Li2ZnCl4 [Cmmm] by r2SCAN meta-GGA -> net magnetization 0.00 Bohr magnetons per atom
rubidium germanium iodide [P212121, orthorhombic] by r²SCAN+rVV10 -> net magnetization 0.00 Bohr magnetons per atom
K5Na(IO3)6 [P1, triclinic] by r2SCAN meta-GGA -> net magnetization 0.00 Bohr magnetons per atom
CaCuN [P42/mmc, tetragonal] by r²SCAN+rVV10 -> net magnetization 0.00 Bohr magnetons per atom